{"formula": "SbSeS5", "sg": "P1", "case": "p-type transport", "xc": "r2SCAN with spin–orbit coupling", "S (600 K, doping 1e+18 cm⁻³) [μV K⁻¹]": 733, "S (600 K, doping 1e+19 cm⁻³) [μV K⁻¹]": 535, "S (600 K, doping 1e+20 cm⁻³) [μV K⁻¹]": 336, "S (600 K, doping 1e+21 cm⁻³) [μV K⁻¹]": 136}
{"formula": "Ca6AlN5", "sg": "P63/mcm", "case": "p-type transport", "xc": "r2SCAN with spin–orbit coupling", "remark": "The undoped crystal's own electrons and holes change the coefficient by 10 μV/K or more up to 10¹⁹ per cm³ at 900 K, and the second set's often at heavier doping and lower temperature too. Those values, of which some even have their sign reversed, hang on the gap, and on giving electrons and holes the same relaxation time. r2SCAN usually makes a gap too narrow. HSE06 gives these bands a gap of 1.50 eV", "S (600 K, doping 1e+18 cm⁻³) [μV K⁻¹]": 740, "S (600 K, doping 1e+19 cm⁻³) [μV K⁻¹]": 546, "S (600 K, doping 1e+20 cm⁻³) [μV K⁻¹]": 348, "S (600 K, doping 1e+21 cm⁻³) [μV K⁻¹]": 160}